CdInS2Cl (P3m1) | vdW-DF-cx | enthalpy of formation -0.78 eV per atom
Ca4Pd7As6 (Im-3m) | r2SCAN meta-GGA | theoretical density 7.22 g/cc | formation energy ΔE_cp relative to the most competing phases 47 meV/atom | cohesive energy per atom 4.04 eV per atom | density of states at the Fermi level 0.68 per eV per atom
CsAl2F7 (Pmma) | r²SCAN+rVV10 | magnetization M 0.00 μB per atom
Cs2SnO3 (Cmcm) | r2SCAN meta-GGA | cell volume per atom 21.4 Å³ per atom